Computed values

compound & symmetry & theory & bulk modulus [GPa] \\
\hline
Ti$_3$Ru & Immm & DFT-LDA & 168 \\
Nb2MoS5Se & Cm & rVV10 & 52 \\
MgZrRhZn & F$\bar{4}$3m & GGA-PBEsol & 126 \\
Mg$_3$CrN$_4$ & Pmn2$_1$ & PET-OMat-S (machine-learned potential) & 124 \\